Calculated properties

InGaZnO$_4$ quenched into the amorphous state at 3 K ps⁻¹, O atom (bonded to 2 In, 1 Ga and 1 Zn; 2.93 Å from the defect) at an O vacancy holding one H (charge -1; as H on metal; the missing O was bonded to 2 In and 1 Ga; nearest metals Ga at 1.7 Å, In at 1.8 Å, In at 2.2 Å, Ga at 3.3 Å and Zn at 3.5 Å) | r²SCAN (remark: such values missed their lab check; a learned potential made the glass; it may ionize in a larger cell; metals trap two of the electrons, and in HSE06 such forms are almost never as stable as charge +1) | oxygen-17 quadrupolar coupling C_Q -2.43 MHz | asymmetry η$_Q$ of the quadrupole coupling tensor 0.55